First-principles data

[SevenNet-l3i5 (machine-learned potential)] SrTiSb (space group I4/mmm) (remark: doubtful: it relaxed to a cell whose proportions differ from the given one's by over 8%): K0 = 39 GPa
[DFT (PBEsol)] Ba₂VO₃ (space group C2/m): K0 = 106 GPa
[r2SCAN meta-GGA] RuAgCo₂Al₄ (space group I4/mmm): K0 = 180 GPa
[r2SCAN meta-GGA] YRh₂Al₂ (space group I4/mmm), keeping the YCo₂Al₂ lattice: K0 = 209 GPa
[PET-OMAD-S (machine-learned potential)] RbLiZnTe₂ (space group I4̄m2): K0 = 23 GPa
[DFT (PBEsol)] MgYRh2Sn2 (space group P-3m1): K0 = 99 GPa
[PET-OMAD-S (machine-learned potential)] Cu3InSb2 (space group Cmcm): K0 = 84 GPa
[HSE06 hybrid DFT] PbTa₂O₆ (space group P4/mmm): K0 = 225 GPa
[SevenNet-l3i5 (machine-learned potential)] NbRu₅PtAl₅ (space group I4̄m2): K0 = 211 GPa
[DFT (PBEsol)] Sr₃PbO₄ (space group Pm3̄m): K0 = 96 GPa
[DFT (PBEsol)] WNi₂Ga (space group P4/mmm): K0 = 224 GPa
[r2SCAN meta-GGA] TiGa₇ (space group Fm3̄m): K0 = 81 GPa
[DFT (PBEsol)] La₂AgPb (space group Fm3̄m): K0 = 56 GPa
[r2SCAN meta-GGA] Zr₂MnIn (space group P4/mmm): K0 = 125 GPa
[PET-MAD-S 1.6 (machine-learned potential)] WPd₇ (space group I4/mmm): K0 = 192 GPa
[SevenNet-l3i5 (machine-learned potential)] BaSr₃Mg₄Bi₄S₂ (space group Amm2): K0 = 43 GPa
[PET-MAD-S 1.6+D3(BJ) (machine-learned potential)] Li4Sc2Al2Se3S5 (space group P1): K0 = 41 GPa
[r2SCAN meta-GGA] PbBiPO6 (space group P312), on the lattice of BaBiPO6: K0 = 81 GPa
[DFT (PBEsol)] Co₄PtCu (space group P6̄): K0 = 231 GPa
[MACE-MPA-0 (machine-learned potential)] Y3In5 (space group Cmmm): K0 = 51 GPa
[PET-MAD-S 1.6 (machine-learned potential)] CaGa₂Te₄ (space group P4̄2m): K0 = 28 GPa
[DFT (PBEsol)] MgYNO (space group Pca2₁): K0 = 127 GPa
[PET-OMat-S (machine-learned potential)] SrMg2Ni (space group Cmcm): K0 = 34 GPa
[HSE06 hybrid DFT] SrNiSn₂Ge (space group I4mm): K0 = 70 GPa
[HSE06 hybrid DFT] A15 V3Pt (space group Pm-3n): K0 = 250 GPa
[SevenNet-l3i5 (machine-learned potential)] Mo₂CoAl₃ (space group R3̄m): K0 = 230 GPa
[DFT (PBEsol)] Cu2Ge3 (space group P63/mmc), on the lattice of Au2Ge3: K0 = 31 GPa
[MACE-MPA-0 (machine-learned potential)] Ta₂Rh₂GaAl (space group P6̄m2): K0 = 212 GPa
[SG4] Hg₂PbSiP₄ (space group I4̄): K0 = 70 GPa
[PET-MAD-S 1.6 (machine-learned potential)] Zn₂HfZrN₄ (space group P2/m): K0 = 197 GPa
[r2SCAN meta-GGA] YAlB₂O₆ (space group R3̄): K0 = 183 GPa
[GFN1-xTB (tight binding)] Ag7Al (space group Fmmm): K0 = 101 GPa